Calculated properties

When a (1 0 -1) slab of lithium hafnium selenide (Li$_2$HfSe$_3$) (No. 12) is calculated with r2SCAN+rVV10, the surface formation energy is 0.56 J m⁻².

We ran r2SCAN on a (1 0 -2) slab of calcium nickel iridium oxide (Ca$_2$NiIrO$_6$) (No. 14) and found that its surface formation energy is 1.30 J m⁻².

We ran r2SCAN on a (1 2 1) slab of Hf-V-W compound HfVW (No. 74) and found that its surface formation energy is 2.68 J m⁻².

When the lithium tetracyanoborate(1 0 0) surface (No. 215) is calculated with r2SCAN, the surface formation energy is 0.30 J m⁻².

When the LaRh$_2$B$_2$C(1 1 2) surface (No. 139) is calculated with r2SCAN, the surface formation energy is 1.55 J m⁻².

We ran r2SCAN on a (1 1 4) slab of Th-Hg-Sn compound ThHg$_2$Sn (No. 139) and found that its surface formation energy is 0.71 J m⁻².

We ran r2SCAN on a (10-10) slab of scandium copper silicide (ScCuSi) (No. 189) and found that its surface formation energy is 1.90 J m⁻².

When the cesium hexafluorobromate(10-10) surface (No. 148) is calculated with r2SCAN, the surface formation energy is 0.10 J m⁻².

When a (1 1 1) slab of Fe-Pt compound Fe$_{13}$Pt$_3$ (No. 38) is calculated with r2SCAN, the surface formation energy is 2.26 J m⁻².

When a (10-10) slab of hafnium niobium indium carbide (HfNbInC) (No. 186) is calculated with r2SCAN, the surface formation energy is 1.84 J m⁻².

We ran r2SCAN on a (1 1 0) slab of lithium lead fluoride (LiPbF$_5$) (No. 15) and found that its surface formation energy is 0.21 J m⁻².

When the Cu$_2$ZnSnSe$_2$S$_2$(0 0 1) surface (No. 42) is calculated with r2SCAN (remark: may be polar), the surface formation energy is 0.87 J m⁻².

When a (1 0 1) slab of Mg-Co-Ni compound MgCoNi (No. 38) is calculated with r2SCAN, the surface formation energy is 1.76 J m⁻².

When a (0001) slab of niobium sulfide (Nb$_5$S$_8$) (No. 149) is calculated with r2SCAN+rVV10, the surface formation energy is 0.23 J m⁻².

When the B2 TiCo(1 1 1) surface is calculated with r2SCAN, the surface formation energy is 2.71 J m⁻².

When the cesium antimony iodide(10-10) surface (No. 194) is calculated with r2SCAN, the surface formation energy is 0.06 J m⁻².